| Crystal | Symmetry | Case | Theory | Theoretical E_gap [eV] |
|---|---|---|---|---|
| MnAl (manganese aluminum) | Imma | no spin | HSE06 hybrid DFT | 0.00 |
| CsICl6 | R-3 | - | HSE06 hybrid DFT | 3.32 |